DFT results

crystal & space group & method & result \\
\hline
HfTi2PtAu2Al3 & Amm2 & DFT-r2SCAN & density 10.28 g/cm³; mean distance to the nearest neighbour 2.597 Å; lattice constant a 4.009 Å; lattice constant b 11.53 Å; lattice constant c 6.600 Å; mean distance from Ti to its 15 nearest neighbours 3.088 Å \\
monoclinic Ga$_{5}$AlTe$_{6}$ & Cm & r²SCAN+D3(BJ) & density 5.163 g/cm³; mean distance to the nearest neighbour 2.545 Å; lattice constant a 7.077 Å; lattice constant b 12.26 Å; lattice constant c 8.784 Å; β of the conventional cell 105.6 ° \\
triclinic ordered Al$_{1.5}$Ga$_{0.5}$Te$_{5}$ & P1 & HSE06+D3 & density 5.144 g/cm³; mean distance to the nearest neighbour 2.652 Å; lattice constant a 7.233 Å; lattice constant b 8.326 Å; lattice constant c 8.293 Å; mean distance from Al to its 4 nearest neighbours 2.644 Å \\
monoclinic ScYGe$_{4}$ & P2/c & DFT-r2SCAN & density 5.672 g/cm³; mean distance to the nearest neighbour 2.671 Å; lattice constant a 5.458 Å; lattice constant b 5.460 Å; lattice constant c 8.764 Å; β of the conventional cell 108.0 ° \\